{"formula": "LaNi₄Ge₂", "sg": "I4/mcm", "case": "(101)-oriented surface, 5.2 Å thick film", "xc": "DFT (PBEsol)", "work function [eV]": 3.66}
{"formula": "Ti₅NbRu₆", "sg": "Immm", "case": "(001)-oriented surface, 19.5 Å thick film", "xc": "r2SCAN+SOC", "DOS within ~0.2 eV of EF [states/eV per atom]": 0.488}